| Compound | Symmetry | Case | Method | Surface energy [J/m2] |
|---|---|---|---|---|
| monoclinic Ca5O4Te | P21/m, #11 | (10-2)-oriented surface | r2SCAN | 0.47 |
| hexagonal intermetallic Pt3Sn | P-6m2, #187 | (0001)-oriented surface | PBEsol | 1.25 |